Computed values

compound  symmetry  system  functional  remark  result
4H-SiC  P63mc  C on Si's site next to N on C's site, 4H polytype, charge -1, Cs symmetry  HSE06 at r²SCAN's lattice  -  average distance between the defect C atom and 3 neighboring C atoms 1.601 Å; average distance between the defect N atom and 3 neighboring Si atoms 1.768 Å
amorphous In-Zn-O with In:Zn = 1:2  -  Zn atom (bonded to 4 O; 3.07 Å from the defect) at interstitial H (charge +1; as a hydroxyl; nearest metals Zn at 2.5 Å, Zn at 2.6 Å, Zn at 2.6 Å, Zn at 2.7 Å and Zn at 2.9 Å)  HSE06 on r²SCAN geometries  such values missed their lab check; a learned potential made the glass  ⁶⁷Zn quadrupole coupling constant (C_Q) 14.2 MHz
fluorinated monoclinic HfO2(001) (7.6 bridging fluorine atoms per square nanometre), modified by replacement of O with 2 fluorine atoms, 0.9 per square nanometre  -  recoil ejection of HfF from the surface, 16.03 eV recoil of HfF as a whole along the outward surface normal, 3 Hf-O and 3 Hf-F bonds to the surface, Hf 1.70 Å below the highest atom, 1.06 nm² cell, 0 K, single trajectory, departing fragment = kicked atoms plus any ligands still attached, minus any atoms that broke away  r²SCAN molecular dynamics  may be off, as the trajectory didn't conserve energy well  normal kinetic energy of the departing fragment at 14.47 fs 14.50 eV; normal kinetic energy of the departing fragment at 26.7 fs 12.53 eV; normal kinetic energy of the departing fragment at 41.57 fs 9.97 eV; normal kinetic energy of the departing fragment at 59 fs 7.00 eV; normal kinetic energy of the departing fragment at 82.78 fs 4.40 eV; normal kinetic energy of the departing fragment at 107.59 fs 2.76 eV
CCHCHCC* dissociation into CCHCHC* and C* on Ir(100)  -  -  RPBE//rev-vdW-DF2  not checked against measurements  ΔE_rxn (species adsorbed separately) -0.45 eV
In-Ga-Zn oxide (amorphous, 1:2:1 metal atomic ratio)  -  O atom (bonded to 1 In, 2 Ga and 1 Zn at 1.90 to 2.23 Å), no defects, quench #5  r²SCAN with semicore states  such values missed their lab check; a learned potential made the glass  ¹⁷O quadrupolar coupling constant C_Q 2.37 MHz
substitutional S on the Se site in a freestanding puckered GeSe monolayer  -  -  HSE06 hybrid DFT  -  stable charge state at midgap Fermi level 0.00 e; q of the only stable charge state 0.00 e
In-Ga-Zn oxide (amorphous, 2:3:1 metal atomic ratio)  -  O atom (bonded to 2 In, 1 Ga and 1 Zn; 3.13 Å from the defect) at an O vacancy (charge +2; the missing O was bonded to 1 In and 2 Ga; nearest metals Ga at 1.9 Å, In at 2.0 Å, Ga at 2.2 Å, In at 2.9 Å and Ga at 3.6 Å)  r2SCAN meta-GGA  not checked against measurements; a learned potential made the glass; includes a lasting rearrangement of the glass; without the cell's charged background, about 0.2 eV higher per unit of positive charge; with the core hole its sign may differ  initial-state chemical shift of the O 1s binding energy from its mean in the defect-free film 0.47 eV; initial-state O 1s core-level binding energy shift relative to the same atom in the defect-free structure 0.42 eV
Si2CN4  Aea2  Er on C's site  G₀W₀@r²SCAN + r²SCAN relaxation energies  the carriers may be the host's own; a charge may not be stable; the host's gap may be too narrow; not converged with the cell's size; not checked against measurements; 4f levels left out  trap level E_t − E_v (2-/-) 5.43 eV
cubic GaAs  -  (Si_Ga + O_As) complex, charge -1, spin 1/2, about Cs symmetry, nucleus: Si with 1 O at 1.60 Å and 3 As at 2.37 to 2.50 Å, part of the defect, 3.8 Å from the atom with the most spin  HSE06 hybrid DFT  this charge is never the stable one; rough, as it's sensitive to the k-mesh; the isotropic part lacks core polarization  ²⁹Si HFC A_xx (principal value of smallest magnitude) 0.34 MHz; middle principal silicon-29 HFC value by magnitude 0.40 MHz; largest-magnitude principal value of the ²⁹Si hyperfine tensor 0.75 MHz
bare (0001)-oriented cobalt surface  -  surface Co atom (bonded to 9 Co, and to F of the adsorbate; 0.1 Å above the adsorbate-free surface's top heavy atom; one of 6 alike) beside intact adsorbed WF6, adsorbate coverage of 1.19 per nm²  RPBE ΔSCF on r²SCAN+rVV10 geometries  its lab check passed, but had no case like this; partly dissociated, with a bond stretched by over 18%; its calibration, in a metal, may not carry over; about the mean of a spin-split line  BE(Co 2p3/2) relative to the Fermi edge with single-line experimental calibration 778.13 eV
reaction Rh(cod)(Cp)* → Rh(cyclo[CCH2CH2CHCHCH2CH2CH])(Cp)* + H* on Rh(211) precovered with 1.1 (Cp) per nm²  -  1.78 nm² cell, cod: 1,5-cyclooctadiene  harmonic transition-state theory on RPBE//rev-vdW-DF2  an adsorbate's ring lies on the surface, and has nearly left its metal; may be too fast, as any rise to the separated fragments isn't counted; the reactant is unbound in this method, so this means little  log₁₀ of the forward rate constant k_f (s⁻¹) at 200 °C 3.7; log₁₀ of the forward rate constant k_f (s⁻¹) at 300 °C 5.4; log₁₀ of the forward rate constant k_f (s⁻¹) at 400 °C 6.5
phosphorus impurity at the asymmetric Σ9 CSL boundary on (111)/(-1-15), tilted about [1-10], in fcc Cu  -  Cu substitutional site, 0.3 Å off the boundary plane, 1 solute/1.00 nm²  r2SCAN meta-GGA  this method missed its lab check  E_seg relative to a substitutional site in bulk Cu (negative if bound) -0.50 eV